Calculated properties

HfO2(001) (tetragonal zirconia structure)/CuAu(101) interface / r2SCAN+rVV10 (remark: this method failed a lab check: a work of adhesion's change between two substrates) / separation work: 0.83 J/m2 / work of adhesion W_ad (at most 2γ_metal): 0.83 J/m2 / θ_c: 114 deg
amorphous SiO2/largely crystalline HfO2 with an oxide layer of 75% In and 25% Sr / r2SCAN with HSE06's opening (remark: a learned potential made the glass) / calculated electronic band gap of the slab model: 3.951 eV
hexagonal BaAg5(11-21)/orthorhombic Pb3O4(100) / r2SCAN+rVV10 (remark: this method failed a lab check: work of separation) / ideal work of separation (W_sep): 1.23 J/m2
cubic FeCo(110)/tetragonal ZnSnAs2(110) / r2SCAN+rVV10 / smallest cross-interface atomic separation: 2.42 angstrom / dipole potential step across the interface: 0.46 eV
cubic BP(110)/rhombohedral TlBiTe2(10-14) / r2SCAN+rVV10 / ideal work of separation (W_sep): 0.87 J/m2 / smallest cross-interface atomic separation: 2.32 angstrom / dipole potential step across the interface: 1.63 eV
IrGe/Ge(111) stack / r2SCAN with HSE06 band edges / barrier height Φ_Bn: 0.69 eV / barrier height Φ_Bp: -0.04 eV
HfNI/MoSeS van der Waals heterostructure / r2SCAN+rVV10 with HSE06 band edges (remark: this method failed a lab check: barrier for holes) / VBO (bottom layer relative to the top layer): -1.045 eV
YOF(0001) (rhombohedral oxyfluoride type)/W(110) interface / r2SCAN+rVV10 (remark: this method failed a lab check: a work of adhesion's change between two substrates) / separation work: 0.61 J/m2 / work of adhesion W_ad (at most 2γ_metal): 0.61 J/m2 / θ_c: 148 deg
RuTa/amorphous SiO2 gate stack / r2SCAN (remark: a learned potential made the glass) / metal gate effective work function: 4.137 eV / work function of the separated electrode: 4.173 eV
orthorhombic CuTe(001)/tetragonal Bi2O2Se(101) / r2SCAN+rVV10 / smallest cross-interface atomic separation: 3.32 angstrom / dipole potential step across the interface: 0.12 eV
junction between LaAl0.75Y0.25O3 and CaHf0.25Sn0.75O3 (substrate: SrTiO3(001)) / a dielectric-dependent hybrid with spin–orbit coupling (remark: this method failed a lab check: barrier for electrons) / CBO (second layer relative to the first layer): -1.155 eV
orthorhombic Sb2Se3(101)/cubic Cu3TaS4(110) / r2SCAN+rVV10 / ideal work of separation (W_sep): 0.49 J/m2 / smallest cross-interface atomic separation: 2.31 angstrom / dipole potential step across the interface: -0.10 eV
interstitial H at the Al0.25Ga0.75As/GaAs(001) interface, incorporated dose: 0.78x10^14 at/cm2 / r2SCAN / energy to transfer the dopant from the GaAs interior to the interface: -0.03 eV / energy to transfer the dopant from the Al0.25Ga0.75As interior to the interface: 0.00 eV
crystalline Nb3Zr/amorphous Al2O3 gate stack, with 7 interfacial O atoms per nm² / r2SCAN with HSE06 band edges (remark: a learned potential made the glass; doubtful) / barrier height Φ_Bp: 4.428 eV
KTaO3/AgTa0.75Nb0.25O3 on AgTa0.75Nb0.25O3(001) / a dielectric-dependent hybrid with spin–orbit coupling / VBO (first layer relative to the second layer): -0.752 eV / calculated energy gap of the first layer: 3.831 eV / calculated energy gap of the second layer: 2.903 eV
Pm-3n Nb3Te(100) on P-4m2 AlInP2(100) [zincblende (110)] / r2SCAN+rVV10 / smallest cross-interface atomic separation: 2.32 angstrom / dipole potential step across the interface: -0.83 eV